DFT results

## graphite(0001) with adsorbed ZrCl4, coverage 0.77 per nm², intact
r2SCAN+rVV10 results
Bader charge on the adsorbate (net, positive for electron loss): -0.01 e
Φ(with adsorbate) − Φ(without adsorbate): 0.11 eV

## Ru(CO)5 adsorbed on Ru(0001) with an H precoverage of 10.1 nm⁻², 1.59 nm² cell
rev-vdW-DF2 results
remark: a ligand is bound by another atom than usual; an adsorbed state may be short-lived; it may split as it lands; the search may have missed a lower arrangement of the layer
Bader charge on the adsorbate (net): -1.38 e

## CH3O adsorbed on Mo(321) precovered with 1.8 acac per nm², 1.67 nm² cell, acac: acetylacetonate
rev-vdW-DF2 results
remark: the layer has a lower arrangement that the search missed
Bader charge on the adsorbate (net): -0.60 e
change in surface work function after adsorption: -0.09 eV
highest adsorbate normal-mode frequency (harmonic approximation): 2985 1/cm

## RuF5 adsorbed on Ru/Si-terminated CsCl-type RuSi(110) precovered with 16.5 Ru per nm², 0.97 nm² cell
rev-vdW-DF2 results
remark: the program warned about an electronic state; it may split as it lands
Bader charge on the adsorbate (net): -1.43 e
change in surface work function after adsorption: 1.25 eV
highest adsorbate normal-mode frequency (harmonic approximation): 590 1/cm